{"formula": "underdense amorphous InGaZnO4 of density 5.24 g/cm³", "case": "O atom (bonded to 2 In, 1 Ga and 1 Zn; 2.40 Å from the defect) at an O vacancy holding one H (charge +1; as H on metal; the missing O was bonded to 2 In, 1 Ga and 1 Zn; nearest metals Ga at 1.8 Å, Zn at 2.0 Å, In at 2.5 Å, In at 3.1 Å and In at 3.7 Å)", "xc": "LAK on r2SCAN geometries", "remark": "such values missed their lab check; a learned potential made the glass", "NQCC C_Q for ¹⁷O [MHz]": 1.65}